Computed values

* (001) silicon with HfO₂ over a nitrogen-containing SiO₂ interlayer, Hf atom (bonded to 5 O at 1.94 to 2.29 Å and 1 N at 2.19 Å; 1.7 Å into the amorphous HfO2 from the SiO2/HfO2 interface nearest the channel's upper face) in a stack: HSE06 ΔSCF (remark: atoms' shifts narrowly missed their lab check; one small model of the interface; a final state kept from drawing electrons into an empty level; the frozen core made Hf's shifts 21% too large in test molecules) Hf 4f core-level shift with respect to the mean binding energy in the a-HfO₂ interior -0.11 eV